Simulation summary

We ran transition-state theory on optB88-vdW//r2SCAN+rVV10 on tetrakis(dimethylamido)hafnium adsorbed on a full inhibitor layer of (dimethylamino)trimethylsilane (bound by SiMe3(NMe2) + H* → SiC3H9* + C2H7N; 2.5 per nm²), less one molecule per cell, on a-HfO2 (6.7 OH/nm²) (1.19 nm² periodic slab, gas held at 10 Pa) (remark: not checked against measurements; one patch of a glass that a learned potential made; with estimated vibrations) and found that its log10 of the equilibrium fractional coverage by the intact molecule, ignoring reactions (250 °C) is -3.3.
When an isolated neutral Ti–Cd atom pair (spin treatment: unrestricted, state: lowest found) is calculated with scalar-relativistic r2SCAN (remark: the basis may hold a barely bound electron too tightly), the net number of unpaired spins (0.25 Å apart) is 2.
We ran transition-state theory on rev-vdW-DF2//r2SCAN+rVV10 on the reaction HfCl4 → HfCl3* + Cl* (opening one of the surface's Si-O bonds) on Cl-covered α-cristobalite SiO2(101) (Cl coverage 4.9 nm⁻²) (1.63 nm² periodic slab, gas held at 10 Pa) (remark: this method missed its lab check on sticking probabilities) and found that its Arrhenius activation energy of the reaction from the adsorbed state (250 °C) is 2.43 eV, its log10 of the rate constant of the reaction from the adsorbed state in s⁻¹ (250 °C) is -11.8, its log10 of the reverse rate constant in s⁻¹ (250 °C) is 7.0 and its log10 of the forward rate per site in s⁻¹, ignoring the reverse reaction (250 °C) is -22.5.
When an O atom (in C5H3F6O2; bonded to H and C; donating an H bond to O) of reacted hexafluoroacetylacetone (enol) (turned into C5H3F6O2 (with H from the slab, on Si)) on H-terminated Si(111) (one H per top-layer Si atom) (adsorbed at an areal density of 0.87/nm²) is calculated with r2SCAN ΔSCF on r2SCAN+rVV10 geometries (remark: not checked against measurements; other products may be lower), the core-level O 1s binding-energy shift (relative to O bonded to H and C in gaseous Hhfac) is -2.22 eV, the initial-state part of the O 1s shift (relative to O bonded to H and C in gaseous Hhfac) is -1.13 eV and the final-state (screening) part of the O 1s shift (relative to O bonded to H and C in gaseous Hhfac) is -1.09 eV.
We ran r²SCAN on the intrinsic stacking fault (ISF) on (111) in indium arsenide (InAs) (F-43m) (normal strain of −3% across the plane (negative = compressive), σ⊥ held at the resulting value and its work included) and found that its expansion normal to the fault is 0.026 Å and its step in an electron's potential energy across the fault (going towards the cation face) is 0.032 eV.
When ZrCl2(NH2)⁺ formation from gas-phase ZrCl3(NH2) (e⁻ + ZrCl3(NH2) → ZrCl2(NH2)⁺ + Cl + 2e⁻) is calculated with r2SCAN-D4//ωB97X-D3(BJ) (remark: not checked against measurements), the thermochemical threshold energy at 0 K is 12.07 eV.
When ligand loss from adsorbed Ir(cyclo[C(CH2)CHCHCHCH])(chd) to give Ir(chd)* and cyclo[C(CH2)CHCHCHCH]* on Ir(211) (chd: 1,3-cyclohexadiene) is calculated with harmonic transition-state theory on RPBE//rev-vdW-DF2 (remark: a pose with a barely broken bond is lower; an earlier saddle may be higher), the log10 of the forward rate constant in s⁻¹ (200 °C) is 12.3, the log10 of the forward rate constant in s⁻¹ (300 °C) is 12.5 and the log10 of the forward rate constant in s⁻¹ (400 °C) is 12.7.
When HfRhGe (Pnma) (after r2SCAN structural relaxation, unit cell with b < a < c) is calculated with GGA-PBEsol, the mean Fermi velocity is 3.00 ×10⁵ m/s.